Calculated properties

| Formula | Space group | Method | Result |
|---|---|---|---|
| alpha-silicon nitride | - | PBE | harmonic mean of the directional hole effective masses 1.397 m₀ |
| CdI2-type platinum(IV) oxide | - | r2SCAN+D3(BJ) | harmonic mean of the directional hole effective masses 2.329 m₀ |
| Al3In3WO12 | R3, rhombohedral | PBEsol | harmonic mean of the directional hole effective masses 6.087 m₀; ΔE_mix vs. R-3 Al6WO12 and R-3 In6WO12 51.74 meV per atom |
| Al6AsP2Sb3 | Cm | PBE | harmonic mean of the directional hole effective masses 0.212 m₀; arithmetic mean of the Voigt and Reuss shear moduli 34.83 GPa; isotropic Young's modulus in the Voigt–Reuss–Hill (VRH) scheme 87.45 GPa; ω_max(Γ) of the simulation cell 395.1 cm-1; ΔE_mix vs. R3m Al2AsSb and R3m Al2PSb -0.394 meV per atom; Poisson's ratio (Hill) 0.255 |